DFT results

TaCuGa₂ (#139); DFT (r2SCAN); E_f: 0.06 eV atom⁻¹
YCoSn (Pnma), no spin; DFT (r2SCAN); E_f: -0.42 eV atom⁻¹
Ba₃Hf₂O₇ (#139), spin-paired calculation; DFT (r2SCAN); E_f: -3.52 eV atom⁻¹
FeCo₂Al₄ (#139); DFT (r2SCAN); E_f: -0.33 eV atom⁻¹
NbMo₄Si₃ (#140); DFT (r2SCAN); E_f: -0.42 eV atom⁻¹
Zr₃NbC₄ (#12); DFT (PBEsol); E_f: -0.86 eV atom⁻¹
InAl₂N₃ (#36); hybrid DFT (HSE06); E_f: -0.97 eV atom⁻¹
Ti₈GaC₄ (#87); DFT (PBEsol); E_f: -0.72 eV atom⁻¹
Hf₂SiAsTe₂ (#115); r²SCAN+rVV10; E_f: -0.85 eV atom⁻¹
Fe₃NiAs₄ (#6); r²SCAN+rVV10; E_f: -0.16 eV atom⁻¹
ThAg₈Al₄ (#139); DFT (r2SCAN); E_f: -0.18 eV atom⁻¹
GdMgGa (#189); DFT (r2SCAN); E_f: -0.54 eV atom⁻¹
RbAg5Se3 (P4/nbm); DFT (r2SCAN); E_f: -0.39 eV atom⁻¹
IrBe (#221); DFT (r2SCAN); E_f: -0.58 eV atom⁻¹
Sr₂Zn₂As₃ (#12); r²SCAN+rVV10; E_f: -0.96 eV atom⁻¹
o'-P₂O₅ (#62); r²SCAN+rVV10; E_f: -2.16 eV atom⁻¹ [lab value: P4O10 (hexagonal, R3c): formation enthalpy = -2984 kJ/mol (298 K)]
Mg₂ZnO₃ (#36); HSEsol; E_f: -2.38 eV atom⁻¹
Nd₃ZnO (#63); r²SCAN+rVV10; E_f: -1.37 eV atom⁻¹
La₆MgSi₂ (#189); DFT (r2SCAN); E_f: -0.37 eV atom⁻¹
PbTe₂ (#164); vdW-DF3-opt2; E_f: -0.07 eV atom⁻¹
Hf₄AlC₂N (#186); DFT (r2SCAN); E_f: -1.15 eV atom⁻¹
TmTe (#225); r²SCAN+rVV10; E_f: -1.39 eV atom⁻¹
NaSr₅Ge₅N₂ (#59); DFT (r2SCAN); E_f: -0.68 eV atom⁻¹
NiGeTeO₆ (#102); r²SCAN+U+rVV10; E_f: -1.47 eV atom⁻¹
La₄RuAg (#216); r²SCAN+rVV10; E_f: -0.24 eV atom⁻¹
weberite-type Ho₃TaO₇; DFT (r2SCAN); E_f: -3.75 eV atom⁻¹
perovskite CaRuO₃; DFT (r2SCAN); E_f: -2.08 eV atom⁻¹
Lu₂SI₂ (#166); r²SCAN+rVV10; E_f: -1.69 eV atom⁻¹
CaInN (#129); DFT (r2SCAN); E_f: -0.69 eV atom⁻¹
Sr₄Bi₂O (#107); r²SCAN+rVV10; E_f: -1.74 eV atom⁻¹
Zr₆Co₂₃ (#225); DFT (r2SCAN); E_f: -0.20 eV atom⁻¹
MgRuO₄ (#13); DFT (r2SCAN); E_f: -1.62 eV atom⁻¹